First-principles data

When perovskite MnVO3 (Pnma) is calculated with r2SCAN+U, the mass density is 5.11 g cm⁻³ and the decomposition energy (negative if stable) is 57 meV/atom.
When Na6ZnZr3Si2O8(PO4)4 (P1) is calculated with r2SCAN+rVV10, the mass density is 3.36 g cm⁻³, the decomposition energy (negative if stable) is 43 meV/atom and the cohesive energy (E_coh) is 5.76 eV per atom.
We ran DFT-r2SCAN on Ti3Sb (Pm-3n) and found that its mass density is 6.17 g cm⁻³, its decomposition energy (negative if stable) is -31 meV/atom, its cohesive energy (E_coh) is 4.59 eV per atom and its electronic DOS g(EF) is 0.64 per eV per atom.
When UZr2N3 (Pnma) is calculated with DFT-r2SCAN, the mass density is 9.94 g cm⁻³, the decomposition energy (negative if stable) is 44 meV/atom, the cohesive energy (E_coh) is 7.00 eV per atom and the electronic DOS g(EF) is 0.43 per eV per atom.
We ran DFT-r2SCAN on Mg6Ge2Si (Immm) and found that its mass density is 2.75 g cm⁻³, its decomposition energy (negative if stable) is 0 meV/atom and its cohesive energy (E_coh) is 2.82 eV per atom.
We ran r2SCAN+rVV10 on K2P3 (Fmmm) and found that its mass density is 2.04 g cm⁻³, its decomposition energy (negative if stable) is -34 meV/atom and its cohesive energy (E_coh) is 3.07 eV per atom.
We ran r2SCAN+rVV10 on Th3P4-type U3As4 and found that its mass density is 10.72 g cm⁻³, its decomposition energy (negative if stable) is -22 meV/atom, its cohesive energy (E_coh) is 5.37 eV per atom and its electronic DOS g(EF) is 0.45 per eV per atom.
We ran DFT-r2SCAN on LiAg4Sb (Cmmm) and found that its mass density is 8.55 g cm⁻³, its decomposition energy (negative if stable) is 43 meV/atom, its cohesive energy (E_coh) is 2.73 eV per atom and its electronic DOS g(EF) is 0.29 per eV per atom.
When Rb2CdSiSe4 (I-42m) is calculated with r2SCAN+rVV10, the mass density is 4.55 g cm⁻³, the decomposition energy (negative if stable) is 4 meV/atom and the cohesive energy (E_coh) is 3.36 eV per atom.
When Zr5Si3B (P63/mcm) is calculated with DFT-r2SCAN, the mass density is 5.80 g cm⁻³, the cohesive energy (E_coh) is 6.28 eV per atom and the electronic DOS g(EF) is 0.611 per eV per atom.
When SrCaTbBiO6 (P-1) is calculated with r2SCAN+rVV10, the mass density is 6.86 g cm⁻³ and the decomposition energy (negative if stable) is 5 meV/atom.
We ran DFT (LDA) on KAu2Cd3 (C2/m) and found that its mass density is 8.78 g cm⁻³, its decomposition energy (negative if stable) is 62 meV/atom and its electronic DOS g(EF) is 0.35 per eV per atom.
When zinc titanium nitride (R-3m) is calculated with DFT-r2SCAN, the mass density is 5.98 g cm⁻³, the decomposition energy (negative if stable) is 112 meV/atom and the cohesive energy (E_coh) is 4.89 eV per atom.
When TmBiPo3 (R3m) is calculated with r2SCAN+rVV10, the mass density is 9.26 g cm⁻³ and the decomposition energy (negative if stable) is 20 meV/atom.
When SrCaCu2 (Pmma) is calculated with DFT-r2SCAN, the mass density is 4.07 g cm⁻³, the decomposition energy (negative if stable) is 31 meV/atom, the cohesive energy (E_coh) is 2.98 eV per atom and the electronic DOS g(EF) is 0.54 per eV per atom.
We ran DFT-PBEsol on Sc5Ru4Au (P4/mmm) and found that its mass density is 8.36 g cm⁻³, its decomposition energy (negative if stable) is 5 meV/atom and its electronic DOS g(EF) is 0.51 per eV per atom.
We ran DFT-r2SCAN on K3NpO4(O2) (P21/c) and found that its mass density is 4.40 g cm⁻³, its decomposition energy (negative if stable) is 41 meV/atom and its cohesive energy (E_coh) is 4.54 eV per atom.
We ran DFT-r2SCAN on Ni2HfGe (Cmcm) and found that its mass density is 10.93 g cm⁻³, its decomposition energy (negative if stable) is 69 meV/atom, its cohesive energy (E_coh) is 5.47 eV per atom and its electronic DOS g(EF) is 0.58 per eV per atom.
We ran r2SCAN+rVV10 on GdInBr6 (C2) and found that its mass density is 4.74 g cm⁻³, its decomposition energy (negative if stable) is 28 meV/atom and its cohesive energy (E_coh) is 3.51 eV per atom.
We ran DFT-r2SCAN on Fe3Ga4Si (P-1) and found that its mass density is 7.27 g cm⁻³, its decomposition energy (negative if stable) is 128 meV/atom, its cohesive energy (E_coh) is 3.77 eV per atom and its electronic DOS g(EF) is 0.39 per eV per atom.
We ran DFT-r2SCAN on Mo2OsB2 (Pnnm) and found that its mass density is 12.08 g cm⁻³, its cohesive energy (E_coh) is 6.69 eV per atom and its electronic DOS g(EF) is 0.56 per eV per atom.
We ran r2SCAN+rVV10 on Ho6RhSb2 (P-62m) and found that its mass density is 9.44 g cm⁻³, its decomposition energy (negative if stable) is 10 meV/atom and its electronic DOS g(EF) is 0.46 per eV per atom.
When TiTa4Nb4 (I4/mmm) is calculated with r2SCAN+rVV10, the mass density is 11.88 g cm⁻³, the decomposition energy (negative if stable) is 27 meV/atom, the cohesive energy (E_coh) is 7.24 eV per atom and the electronic DOS g(EF) is 1.31 per eV per atom.
We ran DFT-r2SCAN on Cu3PSe4 (I-42m) and found that its mass density is 5.46 g cm⁻³, its decomposition energy (negative if stable) is -14 meV/atom and its cohesive energy (E_coh) is 3.35 eV per atom.